- NbCoIrAl in F-43m, No. 216: r2SCAN meta-GGA niobium 4d occupation number per atom 4.3, band center ε_4d − E_F of occupied Nb states -3.32 eV, cobalt 3d occupation number per atom 7.8, band center ε_3d − E_F of occupied Co states -2.36 eV, iridium 5d occupation number per atom 8.0, band center ε_5d − E_F of occupied Ir states -3.74 eV
- Ag3Sn in Fm-3m, No. 225: r2SCAN meta-GGA silver 4d occupation number per atom 9.8, band center ε_4d − E_F of occupied Ag states -5.17 eV, tin 5s occupation number per atom 1.7, band center ε_5s − E_F of occupied Sn states -7.55 eV, tin 5p occupation number per atom 3.3, band center ε_5p − E_F of occupied Sn states -3.35 eV
- Heusler TmAg2In: r2SCAN meta-GGA indium 5p occupation number per atom 2.7, band center ε_5p − E_F of occupied In states -2.66 eV
- stannite Cu2CdSnTe4: r2SCAN+rVV10 copper 3d occupation number per atom 9.8, barycentre of the filled part of the Cu 3d band referenced to the valence band edge E_v -2.35 eV, cadmium 4d occupation number per atom 10, barycentre of the filled part of the Cd 4d band referenced to the valence band edge E_v -9.09 eV, tin 5s occupation number per atom 1.4, barycentre of the filled part of the Sn 5s band referenced to the valence band edge E_v -8.38 eV
- Eu2RhAl4Ge2 in I4/mmm, No. 139: r2SCAN meta-GGA aluminum 3p occupation number per atom 1.9, band center ε_3p − E_F of occupied Al states -3.77 eV, germanium 4s occupation number per atom 1.3, band center ε_4s − E_F of occupied Ge states -8.46 eV, germanium 4p occupation number per atom 2.9, band center ε_4p − E_F of occupied Ge states -2.58 eV
- ScMgHfZr3 in P2_1/m, No. 11: r2SCAN meta-GGA scandium 3d occupation number per atom 1.8, band center ε_3d − E_F of occupied Sc states -1.03 eV, hafnium 5d occupation number per atom 3.1, band center ε_5d − E_F of occupied Hf states -1.45 eV, zirconium 4d occupation number per atom 3.2, band center ε_4d − E_F of occupied Zr states -1.43 eV
- C16H11NOS2 in P-1, No. 2: r2SCAN+rVV10 nitrogen 2p occupation number per atom 3.5, barycentre of the filled part of the N 2p band referenced to the valence band edge E_v -3.31 eV, sulfur 3p occupation number per atom 3.7, barycentre of the filled part of the S 3p band referenced to the valence band edge E_v -3.06 eV
- CsClO4 in Pnma, No. 62: r2SCAN meta-GGA cesium 5p occupation number per atom 6.0, barycentre of the filled part of the Cs 5p band referenced to the valence band edge E_v -5.16 eV, chlorine 3p occupation number per atom 1.4, barycentre of the filled part of the Cl 3p band referenced to the valence band edge E_v -7.00 eV, oxygen 2p occupation number per atom 4.7, barycentre of the filled part of the O 2p band referenced to the valence band edge E_v -2.45 eV
- YNiGa2 in Cmcm: r2SCAN meta-GGA yttrium 4d occupation number per atom 2.1, band center ε_4d − E_F of occupied Y states -2.44 eV, nickel 3d occupation number per atom 8.8, band center ε_3d − E_F of occupied Ni states -2.01 eV, gallium 4s occupation number per atom 1.1, band center ε_4s − E_F of occupied Ga states -6.66 eV
- Sc6Pt5Sn in P2/m, No. 10: r2SCAN meta-GGA scandium 3d occupation number per atom 1.8, band center ε_3d − E_F of occupied Sc states -2.79 eV, platinum 5d occupation number per atom 9.0, band center ε_5d − E_F of occupied Pt states -3.70 eV, tin 5s occupation number per atom 1.4, band center ε_5s − E_F of occupied Sn states -8.24 eV
- SmIr2P2 in P4/nmm: r2SCAN meta-GGA samarium 5d occupation number per atom 2.4, band center ε_5d − E_F of occupied Sm states -3.24 eV, iridium 5d occupation number per atom 7.8, band center ε_5d − E_F of occupied Ir states -3.86 eV, phosphorus 3p occupation number per atom 3.5, band center ε_3p − E_F of occupied P states -5.42 eV
- ScMnRh2 in P4/mmm: r2SCAN meta-GGA scandium 3d occupation number per atom 1.8, band center ε_3d − E_F of occupied Sc states -2.35 eV, manganese 3d occupation number per atom 5.5, band center ε_3d − E_F of occupied Mn states -2.60 eV, rhodium 4d occupation number per atom 8.5, band center ε_4d − E_F of occupied Rh states -2.38 eV
- Zr6Ga2B in P-62m, No. 189: r2SCAN meta-GGA boron 2p occupation number per atom 2.6, band center ε_2p − E_F of occupied B states -2.02 eV
- Ra6Po5 in C2/m: r2SCAN+rVV10 polonium 6p occupation number per atom 5.4, barycentre of the filled part of the Po 6p band referenced to the valence band edge E_v -2.83 eV
- Ca3Ge2Si2 in C2/m, No. 12: r2SCAN meta-GGA germanium 4s occupation number per atom 1.6, band center ε_4s − E_F of occupied Ge states -8.53 eV, germanium 4p occupation number per atom 3.5, band center ε_4p − E_F of occupied Ge states -2.53 eV, silicon 3p occupation number per atom 3.3, band center ε_3p − E_F of occupied Si states -3.42 eV
- C12H11Cl3N3Ru in P-1, No. 2: r2SCAN+rVV10 hydrogen 1s occupation number per atom 0.6, barycentre of the filled part of the H 1s band referenced to the valence band edge E_v -6.50 eV, chlorine 3p occupation number per atom 5.5, barycentre of the filled part of the Cl 3p band referenced to the valence band edge E_v -2.48 eV